Computed values

## reaction [Ga(H<sub>2</sub>O)<sub>6</sub>]³⁺ + C<sub>7</sub>H<sub>4</sub>O<sub>3</sub>²⁻ ⇌ [Ga(C<sub>7</sub>H<sub>4</sub>O<sub>3</sub>)(H<sub>2</sub>O)<sub>4</sub>]⁺ + 2 H<sub>2</sub>O in aqueous solution, ligand, in any protonation state: salicylate
r2SCAN-D4/SMD//B3LYP-D4 with 12 explicit outer waters results
remark: the same calculation in ωB97M-V/SMD missed its lab check; the method's mean absolute error on like measurements is 2.9 log units
log10 of the binding constant at 25 °C: 17.0